DFT results

Be₁₂Co (No. 139) by r2SCAN+rVV10 => DOS near EF (about ±0.4 eV) 0.154 states/eV per atom
PdPt₅GeSi₅ (No. 6) by DFT-PBE => DOS near EF (about ±0.4 eV) 0.202 states/eV per atom